LDA on r2SCAN+rVV10 geometries run on a free-standing (010) film of 6 cation layers cut from polar orthorhombic (Pca21) Hf0.5Zr0.5O2, polar axis c, Hf and Zr in alternate planes, at -3% biaxial strain, bare (remark: not checked against measurements) finished: surface energy (mean of both faces, relative to the equally strained crystal) = 2.25 J/m2, energy relative to the bulk monoclinic (P21/c) phase without strain = 660.9 meV per cation, energy of the equally strained crystal that it was cut from relative to the bulk monoclinic (P21/c) phase without strain = 75.8 meV per cation, magnitude of the difference between its faces' vacuum levels = 0.00 eV
PBEsol on r2SCAN+rVV10 geometries run on slab model of the tetragonal HfO₂ (101) surface (P42/nmc, free-standing, 5 cation layers), 4 adsorbed H₂O per face per 45 Å² surface unit cell, indices based on a 3.6 × 3.6 × 5.2 Å unit cell (remark: the same calculation in r2SCAN+rVV10 missed its lab check; it may have no barrier to the lower form; only metastable) finished: surface energy (mean of both faces, relative to the crystal and free H2O at 0 K) = -0.47 J/m2, energy change from the bare film (per H2O taken up, negative if favorable) = -1.192 eV
one-shot HSE06 on r2SCAN+rVV10 orbitals and geometries run on freestanding (001)-oriented ZrO₂ thin film 8 cation layers thick, cut from the ferroelectric orthorhombic Pca2_1 phase, polar axis: c, cell area: 27 Å², adsorbed H₂O: 2 per face, H⁺ moved from positive to negative face: 1 (remark: not checked against measurements) finished: surface energy (mean of both faces, relative to the crystal and free H2O at 0 K) = -0.10 J/m2, energy relative to the bulk monoclinic (P21/c) phase and free H2O at 0 K = 42.2 meV per cation, energy of the crystal that it was cut from relative to the bulk monoclinic (P21/c) phase = 62.4 meV per cation